First-principles data

crystal, symmetry, method, remark, heat of formation [eV atom⁻¹]
cubic MgCoSb, "F4̄3m, #216", LDA, -, -0.25
Ca2PdSn, P4/mmm, BLYP, doubtful: it includes the strain energy of another functional's geometry, -0.74
orthorhombic LaGaOSe₂, "Pbcm, #57", r²SCAN, -, -2.03
Cd3PFI2, Pm, HSE06, -, -0.84
tetragonal SrPtSn, "P4/nmm, #129", r2SCAN+SOC, -, -0.77
CsRbMgSe2, I-4m2, optB88-vdW, -, -0.95
hexagonal Nb₄AuC₂S, "P6̄m2, #187", OFR2, doubtful: it includes the strain energy of another functional's geometry, -0.74
tetragonal V₃WRu₂, "P4/mmm, #123", HSE06, doubtful: it includes the strain energy of another functional's geometry, -0.34
orthorhombic Hf₂TiFe₆Sn₃, "Immm, #71", r²SCAN, -, -0.04
cubic LaNiBi, "F4̄3m, #216", LDA, -, -0.65
rhombohedral Zr₃TaC₂N₂, "R3̄m, #166", PBEsol, -, -1.41
tetragonal Ag₂CuIn, "P4/mmm, #123", PET-OMat-S (machine-learned potential), -, 0.02